Calculated properties

RbNa2Sc3Se6 (space group Cm) by r2SCAN → calculated band gap 1.76 eV
Zr5Co (space group P4/mmm), +4.5% shear strain between [100] and [001] by WC → calculated band gap 0.00 eV
HgZnSeS (space group Cc) by r2SCAN50 → calculated band gap 3.72 eV
VTi3C4 (space group Cmmm) by HSE06 → calculated band gap 0.00 eV